Calculated properties

Crystal	Case	Functional	Remark	Result
amorphous In-Ga oxide (In:Ga = 1:5)	O atom (bonded to 2 In and 1 Ga; 3.31 Å from the defect) at interstitial H (charge -1; as a hydroxyl; nearest metals Ga at 2.2 Å, Ga at 2.4 Å, In at 2.7 Å, In at 3.0 Å and Ga at 3.2 Å)	HSE06 on r2SCAN geometries	such values missed their lab check; a learned potential made the glass; metals trap two of the electrons, and in HSE06 such forms are almost never as stable as charge +1; includes a lasting rearrangement of the glass	electric quadrupole coupling constant C_Q of the O-17 nucleus 3.94 MHz
non-crystalline In-Ga oxide of metal composition In:Ga = 2:1	O atom (bonded to 2 In and 1 Ga; 3.39 Å from the defect) at an O vacancy with one H 4.4 Å away (charge +1; as H on metal; the missing O was bonded to 1 In and 2 Ga; the metals nearest to the vacant site are Ga at 2.1 Å, Ga at 2.5 Å, In at 2.7 Å, In at 3.1 Å and Ga at 3.2 Å)	LAK on r2SCAN geometries	such values missed their lab check; a learned potential made the glass	electric quadrupole coupling constant C_Q of the O-17 nucleus 5.03 MHz
non-crystalline In-Ga oxide of metal composition In:Ga = 1:2	O atom (bonded to 3 Ga; 3.08 Å from the defect) at an O vacancy with two H 3.5 and 4.1 Å away (charge 0; as two H on metals; the missing O was bonded to 1 In and 2 Ga; the metals nearest to the vacant site are Ga at 2.0 Å, In at 2.0 Å, Ga at 2.3 Å, In at 3.0 Å and In at 3.5 Å)	HSE06 on r2SCAN geometries	such values missed their lab check; a learned potential made the glass	electric quadrupole coupling constant C_Q of the O-17 nucleus 5.35 MHz
amorphous Ga-Zn oxide (Ga:Zn = 2:1)	O atom (bonded to 2 Ga and 1 Zn at 1.81 to 2.01 Å), defect-free, quenched sample 4	HSE06 on r2SCAN geometries	such values missed their lab check; a learned potential made the glass	electric quadrupole coupling constant C_Q of the O-17 nucleus 5.42 MHz
amorphous InGaZnO_x (In/Ga/Zn molar ratio 1/2/1)	O atom (bonded to 1 In, 1 Ga and 2 Zn at 1.93 to 2.07 Å), quenched structure 8, no defects	HSE06 on r2SCAN geometries	such values missed their lab check; a learned potential made the glass	electric quadrupole coupling constant C_Q of the O-17 nucleus 2.90 MHz
non-crystalline In-Zn oxide of metal composition In:Zn = 5:1	O atom (bonded to 3 In; to 4 In without the defect; 2.90 Å from the defect) at an O vacancy (charge +2; the missing O was bonded to 2 In and 1 Zn; nearest metals Zn at 2.1 Å, In at 2.5 Å, In at 2.5 Å, Zn at 2.6 Å and In at 3.4 Å)	r2SCAN	such values missed their lab check; a learned potential made the glass	electric quadrupole coupling constant C_Q of the O-17 nucleus 3.67 MHz; asymmetry ηQ of the quadrupole coupling tensor 0.51
amorphous InGaZnO_x (In/Ga/Zn molar ratio 3/1/1)	O atom (bonded to 2 In and 1 Ga; 3.60 Å from the defect) at interstitial H (charge -1; as H on metal; nearest metals In at 1.8 Å, In at 1.9 Å, In at 3.1 Å, In at 3.3 Å and Ga at 3.4 Å)	LAK on r2SCAN geometries	such values missed their lab check; a learned potential made the glass; usually not the lowest form at this charge	electric quadrupole coupling constant C_Q of the O-17 nucleus 3.74 MHz
amorphous InGaZnO_x (In/Ga/Zn molar ratio 3/2/1)	O atom (bonded to 2 In and 1 Ga at 1.88 to 2.26 Å), quenched structure 5, no defects	HSE06 on r2SCAN geometries	such values missed their lab check; a learned potential made the glass	electric quadrupole coupling constant C_Q of the O-17 nucleus 4.87 MHz
amorphous In-Ga-Zn oxide (In:Ga:Zn = 2:1:3)	O atom (bonded to 1 In, 1 Ga and 2 Zn; 2.80 Å from the defect) at an O vacancy holding one H (charge +1; as H on metal; the missing O was bonded to 2 In and 2 Zn; nearest metals Zn at 2.0 Å, In at 2.3 Å, In at 2.3 Å, Zn at 3.0 Å and Zn at 3.1 Å)	HSE06 on r2SCAN geometries	such values missed their lab check; a learned potential made the glass	electric quadrupole coupling constant C_Q of the O-17 nucleus 2.75 MHz
amorphous In-Ga-Zn oxide (In:Ga:Zn = 5:1:3)	O atom (bonded to 1 In, 1 Ga and 1 Zn; 2.87 Å from the defect) at an O vacancy holding one H (charge +1; as H on metal; the missing O was bonded to 4 In; nearest metals In at 2.0 Å, In at 2.0 Å, In at 2.3 Å, In at 3.6 Å and In at 3.6 Å)	HSE06 on r2SCAN geometries	such values missed their lab check; a learned potential made the glass	electric quadrupole coupling constant C_Q of the O-17 nucleus -5.28 MHz
non-crystalline Ga-Zn oxide of metal composition Ga:Zn = 1:5	O atom (bonded to 1 Ga and 3 Zn; 3.32 Å from the defect) at interstitial H (charge -1; as H on metal; nearest metals Zn at 1.6 Å, Zn at 1.7 Å, Zn at 2.7 Å, Zn at 2.9 Å and Zn at 3.0 Å)	LAK on r2SCAN geometries	such values missed their lab check; a learned potential made the glass; usually not the lowest form at this charge; includes a lasting rearrangement of the glass	electric quadrupole coupling constant C_Q of the O-17 nucleus -2.74 MHz
non-crystalline In-Ga oxide of metal composition In:Ga = 1:1	O atom (bonded to 2 In and 1 Ga; 3.36 Å from the defect) at an O vacancy holding two H (charge +2; as one H on metal and a hydroxyl; the missing O was bonded to 3 Ga; nearest metals Ga at 1.9 Å, Ga at 2.0 Å, Ga at 2.4 Å, In at 3.3 Å and Ga at 3.3 Å)	HSE06 on r2SCAN geometries	such values missed their lab check; a learned potential made the glass	electric quadrupole coupling constant C_Q of the O-17 nucleus 5.85 MHz
underdense amorphous InGaZnO4 of density 5.24 g/cm³	O atom (bonded to 3 In and 1 Ga; 2.48 Å from the defect) at an O vacancy holding one H (charge -1; as H on metal; the missing O was bonded to 1 In, 1 Ga and 1 Zn; nearest metals Ga at 1.5 Å, Zn at 1.7 Å, In at 2.3 Å, Zn at 3.0 Å and Zn at 3.3 Å)	LAK on r2SCAN geometries	such values missed their lab check; a learned potential made the glass; it may ionize in a larger cell; metals trap two of the electrons, and in HSE06 such forms are almost never as stable as charge +1	electric quadrupole coupling constant C_Q of the O-17 nucleus -3.21 MHz
amorphous In-Zn oxide (In:Zn = 1:3)	O atom (bonded to 1 In and 3 Zn; 2.17 Å from the defect) at an O vacancy holding two H (charge +2; as one H on metal and a hydroxyl; the missing O was bonded to 1 In and 3 Zn; nearest metals In at 1.9 Å, Zn at 2.2 Å, Zn at 2.2 Å, Zn at 2.3 Å and In at 3.3 Å)	LAK on r2SCAN geometries	such values missed their lab check; a learned potential made the glass	electric quadrupole coupling constant C_Q of the O-17 nucleus -1.93 MHz
non-crystalline In-Zn oxide of metal composition In:Zn = 2:1	O atom (bonded to 2 In and 1 Zn; 2.69 Å from the defect) at an O vacancy holding two H (charge 0; as two H on metals; the missing O was bonded to 1 In and 2 Zn; nearest metals Zn at 2.0 Å, In at 2.1 Å, Zn at 2.3 Å, In at 3.4 Å and In at 3.4 Å)	r2SCAN	such values missed their lab check; a learned potential made the glass	electric quadrupole coupling constant C_Q of the O-17 nucleus 5.26 MHz; asymmetry ηQ of the quadrupole coupling tensor 0.37
amorphous In-Zn oxide (In:Zn = 1:1)	O atom (bonded to 3 In and 1 Zn; 3.67 Å from the defect) at an O vacancy (charge +2; the missing O was bonded to 2 In and 2 Zn; nearest metals Zn at 2.4 Å, In at 2.5 Å, Zn at 2.7 Å, In at 2.8 Å and Zn at 2.9 Å)	HSE06 on r2SCAN geometries	such values missed their lab check; a learned potential made the glass	electric quadrupole coupling constant C_Q of the O-17 nucleus -2.35 MHz
amorphous InGaZnO_x (In/Ga/Zn molar ratio 5/1/6)	O atom (bonded to 1 In and 3 Zn; to 2 In and 2 Zn without the defect; 2.39 Å from the defect) at an O vacancy (charge +2; the missing O was bonded to 4 Zn; nearest metals Zn at 2.0 Å, Zn at 2.1 Å, Zn at 2.1 Å, Zn at 2.3 Å and Ga at 3.3 Å)	LAK on r2SCAN geometries	such values missed their lab check; a learned potential made the glass	electric quadrupole coupling constant C_Q of the O-17 nucleus -1.83 MHz
amorphous InGaZnO_x (In/Ga/Zn molar ratio 2/3/1)	O atom (bonded to 2 In and 1 Zn; 3.68 Å from the defect) at interstitial H (charge -1; as a hydroxyl; nearest metals Ga at 2.3 Å, Zn at 2.5 Å, Zn at 2.8 Å, Ga at 2.9 Å and In at 2.9 Å)	r2SCAN	such values missed their lab check; a learned potential made the glass; it may ionize in a larger cell; metals trap two of the electrons, and in HSE06 such forms are almost never as stable as charge +1	electric quadrupole coupling constant C_Q of the O-17 nucleus 4.98 MHz; asymmetry ηQ of the quadrupole coupling tensor 0.47
non-crystalline Ga-Zn oxide of metal composition Ga:Zn = 5:1	O atom (bonded to 3 Ga; 3.14 Å from the defect) at an O vacancy with two H 2.7 and 4.2 Å away (charge +2; as one H on metal and a hydroxyl; the missing O was bonded to 3 Ga; the metals nearest to the vacant site are Ga at 2.0 Å, Ga at 2.1 Å, Ga at 2.4 Å, Ga at 2.8 Å and Ga at 3.4 Å)	HSE06 on r2SCAN geometries	such values missed their lab check; a learned potential made the glass	electric quadrupole coupling constant C_Q of the O-17 nucleus 4.66 MHz
amorphous InGaZnO_x (In/Ga/Zn molar ratio 1/3/6)	O atom (bonded to 1 Ga and 3 Zn at 1.92 to 2.08 Å), quenched structure 5, no defects	r2SCAN	such values missed their lab check; a learned potential made the glass	electric quadrupole coupling constant C_Q of the O-17 nucleus 2.51 MHz; asymmetry ηQ of the quadrupole coupling tensor 0.29
In2O3 in the amorphous phase	O atom (bonded to 4 In at 2.09 to 2.34 Å), quenched structure 7, no defects	r2SCAN	such values missed their lab check; a learned potential made the glass	electric quadrupole coupling constant C_Q of the O-17 nucleus -2.09 MHz; asymmetry ηQ of the quadrupole coupling tensor 0.85
amorphous InGaZnO_x (In/Ga/Zn molar ratio 4/1/1)	O atom (bonded to 2 In and 1 Ga; 3.31 Å from the defect) at an O vacancy (charge +2; the missing O was bonded to 2 In and 1 Ga; nearest metals In at 2.0 Å, Ga at 2.1 Å, In at 2.7 Å, Zn at 3.1 Å and Ga at 3.1 Å)	r2SCAN	such values missed their lab check; a learned potential made the glass	electric quadrupole coupling constant C_Q of the O-17 nucleus 6.00 MHz; asymmetry ηQ of the quadrupole coupling tensor 0.25
amorphous InGaZnO_x (In/Ga/Zn molar ratio 10/1/1)	O atom (bonded to 3 In; 2.86 Å from the defect) at interstitial H (charge -1; as H on metal; nearest metals Zn at 1.9 Å, Ga at 2.0 Å, In at 2.1 Å, In at 3.1 Å and In at 3.1 Å)	r2SCAN	such values missed their lab check; a learned potential made the glass; usually not the lowest form at this charge	electric quadrupole coupling constant C_Q of the O-17 nucleus 5.42 MHz; asymmetry ηQ of the quadrupole coupling tensor 0.23
Ga2O3 in the amorphous phase	O atom (bonded to 3 Ga at 1.86 to 1.95 Å) (the lower in coupling of 2 such), quenched structure 6, no defects	HSE06 on r2SCAN geometries	such values missed their lab check; a learned potential made the glass	electric quadrupole coupling constant C_Q of the O-17 nucleus 6.27 MHz